{"formula": "Cs2TeI4", "sg": "I4/mmm", "case": "(101) surface, 19.3 Å film", "xc": "SevenNet-l3i5 (machine-learned potential)", "γ_surf [J/m2]": 0.03}